Formula, Space group, Functional, Result
BaTeO3, P21/c, r2SCAN+rVV10, formation energy -2.12 eV per atom
CrW4V4, I4/mmm, r²SCAN, elastic constant (C11) 407 GPa; elastic constant (C12) 184 GPa; elastic constant (C13) 180 GPa; elastic constant (C33) 410 GPa; elastic constant (C44) 55.4 GPa; elastic constant (C66) 46.2 GPa
BaLi2GeSe2S2, C2, r²SCAN, field gradient Vzz (Li) 0.172 ×10²¹ V/m²; field gradient's asymmetry (Li) 0.05; quadrupole coupling size (Li) 0.166 MHz; highest NQR line (Li) 0.083 MHz; field gradient Vzz (Ba) -2.59 ×10²¹ V/m²; field gradient's asymmetry (Ba) 0.22
Ti2Te3, R-3c, r2SCAN+rVV10, mean Bader charge (Ti) 1.39 e; mean Bader charge (Te) -0.92 e
Al5Ba4, P63/mmc, r²SCAN, elastic constant (C11) 65.0 GPa; elastic constant (C12) 10.0 GPa; elastic constant (C13) 14.3 GPa; elastic constant (C33) 56.4 GPa; elastic constant (C44) 18.6 GPa
ScBaB12, Fm-3m, r²SCAN, reflectance (450 nm) 30 %; reflectance (550 nm) 33 %; reflectance (633 nm) 32 %; reflectance (650 nm) 31 %
Ac2PrNa3Te6, C2/m, r2SCAN+rVV10, mean electron effective mass 0.47 electron masses
Ru3CeSi2, P6/mmm, r²SCAN, resistivity times mean free path along worst axis 35.1 ×10⁻¹⁶ Ω m²; spin polarisation of current -52 %